First-principles data

formula	symmetry	system	functional	result
Sc2HfIn3	P4/mmm	Hf_{In}⁰ (next to 4 Hf, 4 In and 4 Sc), 24-atom cell, from the pure elements	GGA-PBEsol	formation energy E_f 0.75 eV
BaAu3Si	I4mm	Pt substituting for Au (9-fold site), 1 in 15	HSE06	energy of substitution -0.41 eV